[r2SCAN] K₂AgAuSe₂ in C2/m: density = 5.090 g/cm^3, average nearest-neighbor distance = 2.752 Å, a = 8.316 Å, unit-cell edge length b = 6.540 Å, cell length c = 6.493 Å, ∠(a, c) of the conventional cell = 91.69 degrees
[G0W0+BSE] scheelite-type CaMoO4 in I41/a: binding energy E_bind of the lowest momentum-direct exciton = 1.440 eV, E_opt (first bright exciton) = 4.496 eV, n(589 nm) with excitonic effects = 2.028; vs expt.: refractive index 1.974 (powellite, tetragonal, at 589 nm)